| compound | space group | functional | calculated energy gap [eV] |
|---|---|---|---|
| Ag1 Br5 Na1 Pu1 | #15 | r2SCAN+U | 1.84 |